Crystal & Space group & System & Functional & Remark & ΔH$_f$ [eV per atom] \\
\hline
MnFeCoPt & P4mm & - & TM & doubtful: it includes the strain energy of another functional's geometry & -0.03 \\
Fe-Co-Pd-Ni compound Fe$_6$Co$_2$Pd$_3$Ni & P4mm, tetragonal & - & MACE-MPA-0 (machine-learned potential) & - & -0.01 \\
orthorhombic perovskite scandium orthoaluminate & - & - & DFT (r2SCAN) & - & -3.58 \\
Ga$_3$NPSb & Cm, monoclinic & - & DFT (PBEsol) & - & -0.15 \\
potassium trithiotellurite & P2$_1$/c, monoclinic & - & PET-OMat-S+D3(BJ) (machine-learned potential) & - & -0.85 \\
Mn-Co-Al compound MnCo$_2$Al$_3$ & P4/mmm, tetragonal & - & PET-OMat-S (machine-learned potential) & - & -0.50 \\
barium copper antimonide (BaCu$_2$Sb$_2$) & P4/nmm, tetragonal & - & r2SCAN+SOC & doubtful: it includes the strain energy of another functional's geometry & -0.55 \\
Nb5Mn4Ru & P4/mmm & - & hybrid DFT (HSE06) & doubtful: it includes the strain energy of another functional's geometry & 0.33 \\
CdPbS2 & C2/m & - & DFT (r2SCAN) & - & -0.70 \\
AlB$_2$N$_3$ & P6$_3$/mcm, hexagonal & ultrathin sheet, 1-layer & hybrid DFT (HSE06) & doubtful: it includes the strain energy of another functional's geometry & -1.13 \\
Zr$_2$Sn$_2$SSe$_7$ & P3m1, trigonal & - & r2SCAN+D3(BJ) & - & -1.02 \\
La6GeTe5 & C2/m & - & vdW-DF & doubtful: it includes the strain energy of another functional's geometry & -1.52 \\
lanthanum yttrium lutetium oxide (La$_2$YLu$_3$O$_9$) & P3m1, trigonal & - & optB88-vdW & doubtful: it includes the strain energy of another functional's geometry & -3.88 \\
Ca-Ag-In-Ga compound Ca$_4$Ag$_2$InGa & R-3m, rhombohedral & - & DFT (r2SCAN) & - & -0.40 \\
BiMoN3 & C2/c & - & PET-MAD-S 1.6 (machine-learned potential) & - & -0.02 \\
Zn$_5$STe$_4$ & Imm2, orthorhombic & - & DFT (LDA) & doubtful: it includes the strain energy of another functional's geometry & -0.48 \\
Y-Pd-Ag compound Y$_3$Pd$_3$Ag$_2$ & P6$_3$/mcm, hexagonal & - & BEEF-vdW & doubtful: it includes the strain energy of another functional's geometry & -0.58 \\
Pb$_2$Sn$_2$SeTe$_3$ & R3m, rhombohedral & - & r2SCAN+SOC & - & -0.37 \\
Cs$_8$Rb$_2$KNaAs$_4$ & Imm2, orthorhombic & - & DFT (LDA) & doubtful: it includes the strain energy of another functional's geometry & -0.49 \\
Ti$_{10}$B$_5$CSi$_4$ & Pm, monoclinic & - & PET-MAD-S 1.6 (machine-learned potential) & - & -0.56 \\
Hf2Ti2SSe7 & P3m1 & - & HSE06+D3(BJ) & - & -1.43 \\
VPd & P4/mmm & - & hybrid DFT (HSE06) & doubtful: it includes the strain energy of another functional's geometry & -0.23 \\
Ag-Cu compound AgCu$_3$ & P4/mmm, tetragonal & - & hybrid DFT (HSE06) & doubtful: it includes the strain energy of another functional's geometry & 0.06 \\
Zn$_2$Si$_2$PSb$_3$ & C2, monoclinic & - & PBEsol+D3(BJ) & - & 0.11 \\
Ba$_3$SrAu$_8$Al$_4$Sn$_4$ & I4mm, tetragonal & - & MACE-MPA-0 (machine-learned potential) & - & -0.62 \\
tantalum silver fluoride (Ta$_2$AgF$_{12}$) & P-1, triclinic & - & HSE06+D3(BJ) & doubtful: it includes the strain energy of another functional's geometry & -2.80 \\
HgSb2Se2Cl2 & C2/m & - & DFT (LDA) & doubtful: it includes the strain energy of another functional's geometry & -0.47 \\
HgSn$_3$SbP & P2$_1$/m, monoclinic & - & SevenNet-l3i5 (machine-learned potential) & - & 0.06 \\
Hf$_3$TiS$_3$Se$_5$ & Pm, monoclinic & ultrathin sheet, 1-layer & HSE06+D3(BJ) & doubtful: it includes the strain energy of another functional's geometry & -1.43 \\
Mo-Pt compound Mo$_5$Pt$_4$ & I4/mmm, tetragonal & - & hybrid DFT (HSE06) & doubtful: it includes the strain energy of another functional's geometry & -0.19 \\
titanium cobalt germanide (TiCoGe) & Pnma, orthorhombic & - & DFT (r2SCAN) & - & -0.57 \\
Pd-In compound Pd$_7$In & I4/mmm, tetragonal & - & MACE-MPA-0 (machine-learned potential) & - & -0.23 \\